RbScTeSe (P1) | DFT (LDA) (remark: doubtful) | average electron effective mass: 0.67 m_e
HfRuFeSi (Imm2) | HISS | maximum zone-centre vibrational frequency of the computational cell: 342.2 cm⁻¹
CaZr<sub>2</sub>TeO<sub>8</sub> (Cmmm), under biaxial strain of +3% in the (001) plane, other dimensions fixed | hybrid DFT (HSE06) | mean nearest-neighbour distance: 2.008 Å | shortest bond length from Te to its first coordination sphere: 1.930 Å | d<sub>max</sub> from Te to its first coordination shell: 2.003 Å
In<sub>2</sub>Al<sub>2</sub>NAs<sub>3</sub> (P3m1) | DFT (LDA) | ΔH<sub>f</sub>: -0.3 eV/atom
Pb<sub>2</sub>AlNbO<sub>6</sub> (Fm-3m) | DFT (LDA) | directionally averaged hole effective mass (harmonic mean): 0.422 m_e
MnP-type NiSi | DFT-PBEsol | ρ(300 K): 9 μΩ-cm [measured: resistivity 14 μΩ cm]
Ca<sub>2</sub>ZnTe<sub>2</sub>S (Immm) | SevenNet-0 (machine-learned potential) | arithmetic mean of the Voigt and Reuss shear moduli: 20.55 GPa | modulus of elasticity (Hill average): 53.31 GPa | Poisson's ratio (Voigt–Reuss–Hill average): 0.297 | polycrystalline longitudinal sound velocity: 4.072 km/s | S-wave velocity of the polycrystalline material: 2.189 km/s | Debye temperature (elastic): 239.8 K
Sc<sub>2</sub>Se<sub>3</sub> (R-3m) | DFT (LDA) | ΔH<sub>f</sub>: -1.7 eV/atom
InGeTe<sub>2</sub> (R-3m) | HISS | mean atomic volume: 28 Å³ per atom
Tl<sub>3</sub>BiSe<sub>4</sub> (I4/mmm) | r2SCAN+SOC | ΔH<sub>f</sub>: -0.3 eV/atom
CsBrF<sub>2</sub> (R-3m) | MS0 | mean atomic volume: 24 Å³ per atom
Zr<sub>3</sub>VC<sub>2</sub>N<sub>2</sub> (R-3m) | DFT-PBEsol (remark: not the ground state; doubtful) | mean atomic volume: 11 Å³ per atom